gaseous MnCp(CO)2(PH3) (name: dicarbonyl(cyclopentadienyl)(phosphine)manganese) was studied in binary-encounter-Bethe (BEB) theory on Hartree-Fock orbitals with an ωB97M-V threshold (remark: not checked against measurements; its ionization threshold is unsure), where its Maxwell-averaged electron ionisation rate coefficient ⟨σv⟩ at T<sub>e</sub> = 2 eV equals 8.2e-16 m³/s, its Maxwell-averaged electron ionisation rate coefficient ⟨σv⟩ at T<sub>e</sub> = 3 eV equals 5.1e-15 m³/s, its Maxwell-averaged electron ionisation rate coefficient ⟨σv⟩ at T<sub>e</sub> = 5 eV equals 2.9e-14 m³/s and its Maxwell-averaged electron ionisation rate coefficient ⟨σv⟩ at T<sub>e</sub> = 10 eV equals 1.5e-13 m³/s. Within binary-encounter-Bethe (BEB) theory on Hartree-Fock orbitals with an ωB97M-V threshold, gaseous Hf(NMe2)3(OAc) (name: (acetato)tris(dimethylamido)hafnium) (remark: not checked against measurements) is found to have a Maxwell-averaged electron ionisation rate coefficient ⟨σv⟩ at T<sub>e</sub> = 2 eV of 1e-15 m³/s, a Maxwell-averaged electron ionisation rate coefficient ⟨σv⟩ at T<sub>e</sub> = 3 eV of 6.8e-15 m³/s, a Maxwell-averaged electron ionisation rate coefficient ⟨σv⟩ at T<sub>e</sub> = 5 eV of 4.2e-14 m³/s and a Maxwell-averaged electron ionisation rate coefficient ⟨σv⟩ at T<sub>e</sub> = 10 eV of 2.2e-13 m³/s. gaseous WF6(thf) (name: hexafluoro(tetrahydrofuran)tungsten) was studied in binary-encounter-Bethe (BEB) theory on G0W0 levels//ωB97X-D3(BJ) (remark: not checked against measurements), where its Maxwell-averaged electron ionisation rate coefficient ⟨σv⟩ at T<sub>e</sub> = 2 eV equals 1.3e-16 m³/s, its Maxwell-averaged electron ionisation rate coefficient ⟨σv⟩ at T<sub>e</sub> = 3 eV equals 1.7e-15 m³/s, its Maxwell-averaged electron ionisation rate coefficient ⟨σv⟩ at T<sub>e</sub> = 5 eV equals 1.6e-14 m³/s and its Maxwell-averaged electron ionisation rate coefficient ⟨σv⟩ at T<sub>e</sub> = 10 eV equals 1.1e-13 m³/s. gaseous FeH2(CO)2 (name: dicarbonyldihydridoiron) was studied in binary-encounter-Bethe (BEB) theory on G0W0 levels//ωB97X-D3(BJ) (remark: not checked against measurements), where its Maxwell-averaged electron ionisation rate coefficient ⟨σv⟩ at T<sub>e</sub> = 2 eV equals 3.1e-16 m³/s, its Maxwell-averaged electron ionisation rate coefficient ⟨σv⟩ at T<sub>e</sub> = 3 eV equals 2.2e-15 m³/s, its Maxwell-averaged electron ionisation rate coefficient ⟨σv⟩ at T<sub>e</sub> = 5 eV equals 1.4e-14 m³/s and its Maxwell-averaged electron ionisation rate coefficient ⟨σv⟩ at T<sub>e</sub> = 10 eV equals 7e-14 m³/s. gaseous GeMe3(dmp) (name: (3-dimethylaminopropyl)trimethylgermane) was studied in binary-encounter-Bethe (BEB) theory on Hartree-Fock orbitals with an ωB97M-V threshold (remark: not checked against measurements), where its Maxwell-averaged electron ionisation rate coefficient ⟨σv⟩ at T<sub>e</sub> = 2 eV equals 6.7e-16 m³/s, its Maxwell-averaged electron ionisation rate coefficient ⟨σv⟩ at T<sub>e</sub> = 3 eV equals 5.2e-15 m³/s, its Maxwell-averaged electron ionisation rate coefficient ⟨σv⟩ at T<sub>e</sub> = 5 eV equals 3.4e-14 m³/s and its Maxwell-averaged electron ionisation rate coefficient ⟨σv⟩ at T<sub>e</sub> = 10 eV equals 1.9e-13 m³/s. Within binary-encounter-Bethe (BEB) theory on G0W0 levels//ωB97X-D3(BJ), gaseous SiHF2 (name: difluorosilyl radical) (remark: not checked against measurements) is found to have a Maxwell-averaged electron ionisation rate coefficient ⟨σv⟩ at T<sub>e</sub> = 2 eV of 7.9e-17 m³/s, a Maxwell-averaged electron ionisation rate coefficient ⟨σv⟩ at T<sub>e</sub> = 3 eV of 6.6e-16 m³/s, a Maxwell-averaged electron ionisation rate coefficient ⟨σv⟩ at T<sub>e</sub> = 5 eV of 4.8e-15 m³/s and a Maxwell-averaged electron ionisation rate coefficient ⟨σv⟩ at T<sub>e</sub> = 10 eV of 2.9e-14 m³/s. Within binary-encounter-Bethe (BEB) theory on G0W0 levels//ωB97X-D3(BJ), gaseous WS (name: tungsten monosulfide) (remark: not checked against measurements; a ground state's spin is unsure) is found to have a Maxwell-averaged electron ionisation rate coefficient ⟨σv⟩ at T<sub>e</sub> = 2 eV of 1.3e-15 m³/s, a Maxwell-averaged electron ionisation rate coefficient ⟨σv⟩ at T<sub>e</sub> = 3 eV of 6.9e-15 m³/s, a Maxwell-averaged electron ionisation rate coefficient ⟨σv⟩ at T<sub>e</sub> = 5 eV of 3e-14 m³/s and a Maxwell-averaged electron ionisation rate coefficient ⟨σv⟩ at T<sub>e</sub> = 10 eV of 1.1e-13 m³/s. gaseous VO(OMe) (name: methoxooxovanadium) was studied in binary-encounter-Bethe (BEB) theory on Hartree-Fock orbitals with an ωB97M-V threshold (remark: not checked against measurements; its ionization threshold is unsure), where its Maxwell-averaged electron ionisation rate coefficient ⟨σv⟩ at T<sub>e</sub> = 2 eV equals 2.3e-16 m³/s and its Maxwell-averaged electron ionisation rate coefficient ⟨σv⟩ at T<sub>e</sub> = 3 eV equals 1.8e-15 m³/s. gaseous SiMeI2 (name: diiodo(methyl)silicon) was studied in binary-encounter-Bethe (BEB) theory on G0W0 levels//ωB97X-D3(BJ) (remark: not checked against measurements), where its Maxwell-averaged electron ionisation rate coefficient ⟨σv⟩ at T<sub>e</sub> = 2 eV equals 1e-15 m³/s, its Maxwell-averaged electron ionisation rate coefficient ⟨σv⟩ at T<sub>e</sub> = 3 eV equals 6.9e-15 m³/s, its Maxwell-averaged electron ionisation rate coefficient ⟨σv⟩ at T<sub>e</sub> = 5 eV equals 3.8e-14 m³/s and its Maxwell-averaged electron ionisation rate coefficient ⟨σv⟩ at T<sub>e</sub> = 10 eV equals 1.6e-13 m³/s. gaseous IrCp(cod) (name: (1,5-cyclooctadiene)(cyclopentadienyl)iridium) was studied in binary-encounter-Bethe (BEB) theory on G0W0 levels//ωB97X-D3(BJ) (remark: not checked against measurements), where its Maxwell-averaged electron ionisation rate coefficient ⟨σv⟩ at T<sub>e</sub> = 2 eV equals 2.5e-15 m³/s, its Maxwell-averaged electron ionisation rate coefficient ⟨σv⟩ at T<sub>e</sub> = 3 eV equals 1.5e-14 m³/s, its Maxwell-averaged electron ionisation rate coefficient ⟨σv⟩ at T<sub>e</sub> = 5 eV equals 7.7e-14 m³/s and its Maxwell-averaged electron ionisation rate coefficient ⟨σv⟩ at T<sub>e</sub> = 10 eV equals 3.4e-13 m³/s. Within binary-encounter-Bethe (BEB) theory on G0W0 levels//ωB97X-D3(BJ), gaseous CClI (name: chloroiodomethylene) (remark: not checked against measurements) is found to have a Maxwell-averaged electron ionisation rate coefficient ⟨σv⟩ at T<sub>e</sub> = 2 eV of 4.3e-16 m³/s, a Maxwell-averaged electron ionisation rate coefficient ⟨σv⟩ at T<sub>e</sub> = 3 eV of 3.2e-15 m³/s, a Maxwell-averaged electron ionisation rate coefficient ⟨σv⟩ at T<sub>e</sub> = 5 eV of 1.9e-14 m³/s and a Maxwell-averaged electron ionisation rate coefficient ⟨σv⟩ at T<sub>e</sub> = 10 eV of 8.7e-14 m³/s. gaseous W(N2) (name: (dinitrogen)tungsten) was studied in binary-encounter-Bethe (BEB) theory on G0W0 levels//ωB97X-D3(BJ) (remark: not checked against measurements; a ground state's spin is unsure), where its Maxwell-averaged electron ionisation rate coefficient ⟨σv⟩ at T<sub>e</sub> = 2 eV equals 2.1e-15 m³/s, its Maxwell-averaged electron ionisation rate coefficient ⟨σv⟩ at T<sub>e</sub> = 3 eV equals 9.1e-15 m³/s, its Maxwell-averaged electron ionisation rate coefficient ⟨σv⟩ at T<sub>e</sub> = 5 eV equals 3.4e-14 m³/s and its Maxwell-averaged electron ionisation rate coefficient ⟨σv⟩ at T<sub>e</sub> = 10 eV equals 1.1e-13 m³/s. gaseous SiCl(NH3) (name: amminechlorosilicon) was studied in binary-encounter-Bethe (BEB) theory on G0W0 levels//ωB97X-D3(BJ) (remark: not checked against measurements), where its Maxwell-averaged electron ionisation rate coefficient ⟨σv⟩ at T<sub>e</sub> = 2 eV equals 1.4e-15 m³/s, its Maxwell-averaged electron ionisation rate coefficient ⟨σv⟩ at T<sub>e</sub> = 3 eV equals 6.7e-15 m³/s, its Maxwell-averaged electron ionisation rate coefficient ⟨σv⟩ at T<sub>e</sub> = 5 eV equals 2.8e-14 m³/s and its Maxwell-averaged electron ionisation rate coefficient ⟨σv⟩ at T<sub>e</sub> = 10 eV equals 1.1e-13 m³/s. Within binary-encounter-Bethe (BEB) theory on G0W0 levels//ωB97X-D3(BJ), gaseous SiH3(dmp) (name: (3-dimethylaminopropyl)silane) (remark: not checked against measurements) is found to have a Maxwell-averaged electron ionisation rate coefficient ⟨σv⟩ at T<sub>e</sub> = 2 eV of 5.3e-16 m³/s, a Maxwell-averaged electron ionisation rate coefficient ⟨σv⟩ at T<sub>e</sub> = 3 eV of 4.3e-15 m³/s, a Maxwell-averaged electron ionisation rate coefficient ⟨σv⟩ at T<sub>e</sub> = 5 eV of 2.9e-14 m³/s and a Maxwell-averaged electron ionisation rate coefficient ⟨σv⟩ at T<sub>e</sub> = 10 eV of 1.5e-13 m³/s. Within binary-encounter-Bethe (BEB) theory on G0W0 levels//ωB97X-D3(BJ), gaseous MgH(NHMe) (name: hydrido(methylamido)magnesium) (remark: not checked against measurements) is found to have a Maxwell-averaged electron ionisation rate coefficient ⟨σv⟩ at T<sub>e</sub> = 2 eV of 5.2e-16 m³/s, a Maxwell-averaged electron ionisation rate coefficient ⟨σv⟩ at T<sub>e</sub> = 3 eV of 3.4e-15 m³/s, a Maxwell-averaged electron ionisation rate coefficient ⟨σv⟩ at T<sub>e</sub> = 5 eV of 1.8e-14 m³/s and a Maxwell-averaged electron ionisation rate coefficient ⟨σv⟩ at T<sub>e</sub> = 10 eV of 7.9e-14 m³/s. gaseous HfCl(NH3) (name: amminechlorohafnium) was studied in binary-encounter-Bethe (BEB) theory on Hartree-Fock orbitals with an ωB97M-V threshold (remark: not checked against measurements; its ionization threshold is unsure), where its Maxwell-averaged electron ionisation rate coefficient ⟨σv⟩ at T<sub>e</sub> = 2 eV equals 3.6e-15 m³/s, its Maxwell-averaged electron ionisation rate coefficient ⟨σv⟩ at T<sub>e</sub> = 3 eV equals 1.4e-14 m³/s and its Maxwell-averaged electron ionisation rate coefficient ⟨σv⟩ at T<sub>e</sub> = 5 eV equals 4.7e-14 m³/s. Within binary-encounter-Bethe (BEB) theory on Hartree-Fock orbitals with an ωB97M-V threshold, gaseous Te(tBu)Cl (name: (tert-butyl)chlorotellurium) (remark: not checked against measurements) is found to have a Maxwell-averaged electron ionisation rate coefficient ⟨σv⟩ at T<sub>e</sub> = 2 eV of 8.5e-16 m³/s, a Maxwell-averaged electron ionisation rate coefficient ⟨σv⟩ at T<sub>e</sub> = 3 eV of 5.4e-15 m³/s, a Maxwell-averaged electron ionisation rate coefficient ⟨σv⟩ at T<sub>e</sub> = 5 eV of 3e-14 m³/s and a Maxwell-averaged electron ionisation rate coefficient ⟨σv⟩ at T<sub>e</sub> = 10 eV of 1.4e-13 m³/s. gaseous MnMe(CO)4 (name: tetracarbonyl(methyl)manganese) was studied in binary-encounter-Bethe (BEB) theory on Hartree-Fock orbitals with an ωB97M-V threshold (remark: not checked against measurements), where its Maxwell-averaged electron ionisation rate coefficient ⟨σv⟩ at T<sub>e</sub> = 2 eV equals 3.2e-16 m³/s. gaseous NiOF (name: fluorooxonickel) was studied in binary-encounter-Bethe (BEB) theory on Hartree-Fock orbitals with an ωB97M-V threshold (remark: not checked against measurements; its ionization threshold is unsure), where its Maxwell-averaged electron ionisation rate coefficient ⟨σv⟩ at T<sub>e</sub> = 2 eV equals 2.8e-17 m³/s and its Maxwell-averaged electron ionisation rate coefficient ⟨σv⟩ at T<sub>e</sub> = 3 eV equals 3.4e-16 m³/s. Within binary-encounter-Bethe (BEB) theory on G0W0 levels//ωB97X-D3(BJ), gaseous SeCl (name: selenium monochloride) (remark: not checked against measurements) is found to have a Maxwell-averaged electron ionisation rate coefficient ⟨σv⟩ at T<sub>e</sub> = 2 eV of 3.1e-16 m³/s, a Maxwell-averaged electron ionisation rate coefficient ⟨σv⟩ at T<sub>e</sub> = 3 eV of 2.3e-15 m³/s, a Maxwell-averaged electron ionisation rate coefficient ⟨σv⟩ at T<sub>e</sub> = 5 eV of 1.4e-14 m³/s and a Maxwell-averaged electron ionisation rate coefficient ⟨σv⟩ at T<sub>e</sub> = 10 eV of 6.3e-14 m³/s. gaseous SnH2(NCMe) (name: (acetonitrile)dihydridotin) was studied in binary-encounter-Bethe (BEB) theory on G0W0 levels//ωB97X-D3(BJ) (remark: not checked against measurements), where its Maxwell-averaged electron ionisation rate coefficient ⟨σv⟩ at T<sub>e</sub> = 2 eV equals 1.3e-15 m³/s, its Maxwell-averaged electron ionisation rate coefficient ⟨σv⟩ at T<sub>e</sub> = 3 eV equals 6.7e-15 m³/s, its Maxwell-averaged electron ionisation rate coefficient ⟨σv⟩ at T<sub>e</sub> = 5 eV equals 3e-14 m³/s and its Maxwell-averaged electron ionisation rate coefficient ⟨σv⟩ at T<sub>e</sub> = 10 eV equals 1.1e-13 m³/s. gaseous Ba(OH)2 (name: dihydroxobarium) was studied in binary-encounter-Bethe (BEB) theory on G0W0 levels//ωB97X-D3(BJ) (remark: not checked against measurements; too low, as an outer core shell is left out), where its Maxwell-averaged electron ionisation rate coefficient ⟨σv⟩ at T<sub>e</sub> = 2 eV equals 5.9e-16 m³/s, its Maxwell-averaged electron ionisation rate coefficient ⟨σv⟩ at T<sub>e</sub> = 3 eV equals 3.7e-15 m³/s, its Maxwell-averaged electron ionisation rate coefficient ⟨σv⟩ at T<sub>e</sub> = 5 eV equals 1.9e-14 m³/s and its Maxwell-averaged electron ionisation rate coefficient ⟨σv⟩ at T<sub>e</sub> = 10 eV equals 7.8e-14 m³/s. Within binary-encounter-Bethe (BEB) theory on Hartree-Fock orbitals with an ωB97M-V threshold, gaseous LaCp2(SH) (name: bis(cyclopentadienyl)(sulfanyl)lanthanum) (remark: not checked against measurements) is found to have a Maxwell-averaged electron ionisation rate coefficient ⟨σv⟩ at T<sub>e</sub> = 2 eV of 1.7e-15 m³/s, a Maxwell-averaged electron ionisation rate coefficient ⟨σv⟩ at T<sub>e</sub> = 3 eV of 1e-14 m³/s, a Maxwell-averaged electron ionisation rate coefficient ⟨σv⟩ at T<sub>e</sub> = 5 eV of 5.4e-14 m³/s and a Maxwell-averaged electron ionisation rate coefficient ⟨σv⟩ at T<sub>e</sub> = 10 eV of 2.4e-13 m³/s. gaseous PH2(NMe2) (name: (dimethylamino)phosphine) was studied in binary-encounter-Bethe (BEB) theory on G0W0 levels//ωB97X-D3(BJ) (remark: not checked against measurements), where its Maxwell-averaged electron ionisation rate coefficient ⟨σv⟩ at T<sub>e</sub> = 2 eV equals 4.2e-16 m³/s, its Maxwell-averaged electron ionisation rate coefficient ⟨σv⟩ at T<sub>e</sub> = 3 eV equals 3.1e-15 m³/s, its Maxwell-averaged electron ionisation rate coefficient ⟨σv⟩ at T<sub>e</sub> = 5 eV equals 1.9e-14 m³/s and its Maxwell-averaged electron ionisation rate coefficient ⟨σv⟩ at T<sub>e</sub> = 10 eV equals 9.4e-14 m³/s.